{"formula": "fluorinated monoclinic HfO2(-111), with 18.3 F per nm²", "case": "surface Hf atom (bonded to 3 O and 4 F, and to N of the adsorbate; 2.0 Å below the adsorbate-free surface's top heavy atom) beside intact adsorbed HNMe2, coverage 0.76 per nm²", "xc": "r2SCAN+rVV10", "remark": "the surface is metastable, as it has a lower form; a bond of the surface opens", "shortest bond length Hf-O [Å]": 1.95, "longest bond length Hf-O [Å]": 2.30, "shortest bond length Hf-F [Å]": 2.05, "longest bond length Hf-F [Å]": 2.37, "bond length Hf-N (to the adsorbate) [Å]": 2.47}